[rev-vdW-DF2] Rh(c-CH2CHCHCHCHCH)* → Rh* + c-CH2CHCHCHCHCH* on Rh(211) (remark: this method missed its lab check): activation energy from the adsorbed reactant = 0.62 eV
[r2SCAN on r2SCAN+rVV10 geometries] clean (0001) surface of ruthenium, surface Ru atom (bonded to 9 Ru, and to I of the adsorbate; level with the adsorbate-free surface's top heavy atom) beside intact adsorbed HI, coverage 0.99 per nm² (remark: at best metastable, as a reacted form is lower): Ru Bader charge (ground state) = -0.06 e, Ru Bader charge (core-hole state, incl. hole charge) = -0.33 e
[transition-state theory on r2SCAN+rVV10] OH-terminated a-WO3 (4.1 OH/nm²) as a model for tungsten native oxide, tetrakis(tert-butoxo)hafnium adsorbed, 1.46 nm² cell, gas at 10 Pa (remark: not checked against measurements; one patch of a glass that a learned potential made): log10 of the equilibrium fractional coverage of the molecular (non-dissociated) precursor state at 250 °C, ignoring its reactions = -3.7
[LAK on r2SCAN geometries] amorphous phase of InGaZnO4 (3 K/ps quench), H atom (neighbours In at 1.84 Å (which has 3 O), In at 1.96 Å (5 O); nearest O at 2.65 and 2.68 Å) at an O vacancy holding two H (charge +2; as one H on metal and a hydroxyl; the missing O was bonded to 2 In and 1 Zn; nearest metals In at 2.1 Å, Zn at 2.1 Å, In at 2.2 Å, Ga at 2.9 Å and Zn at 3.4 Å) (remark: such values missed their lab check, which had only other elements; a learned potential made the glass): ²H C_Q = 0.063 MHz, asymmetry parameter η of the electric field gradient tensor = 0.23